Calculated properties

HSE06 hybrid DFT gives In6N3PAs2 (P31m) a frequency of the lowest Γ-point optical mode (negative values denote imaginary frequencies) of 56.75 cm-1.
r2SCAN meta-GGA predicts that Sr2HfPtO6 (C2/m) (-1.5% equibiaxial strain in (001)) (remark: without LO-TO splitting) has a highest phonon wavenumber at q = 0 (without LO–TO splitting) of 829 cm-1.
HSE06 hybrid DFT predicts that rock-salt ZrN (Fm-3m) (+6.75% shear strain between [001] and [110]) has a frequency of the lowest Γ-point optical mode (negative values denote imaginary frequencies) of 500.6 cm-1.
rVV10 predicts that LuScS2BrCl (Pmm2) (remark: without LO-TO splitting) has a highest phonon wavenumber at q = 0 (without LO–TO splitting) of 326 cm-1.